Simulation summary

Calculations on rhombohedral Ca₃Ta₂O₈ in R-3m with SevenNet-0 (machine-learned potential) (remark: without LO-TO splitting) yield a highest zone-center phonon of 887 cm-1. With GGA-PBEsol, we obtain for tetragonal Si₇C in I-42m (remark: without LO-TO splitting) a highest zone-center phonon of 699 cm-1. With HSE06, we obtain for tetragonal WPd₂Ag in P4/mmm (remark: without LO-TO splitting) a highest zone-center phonon of 215 cm-1. With GGA-PBEsol, we obtain for hexagonal SrHOI in P6₃mc (at 6 GPa) (remark: without LO-TO splitting) a highest zone-center phonon of 3554 cm-1.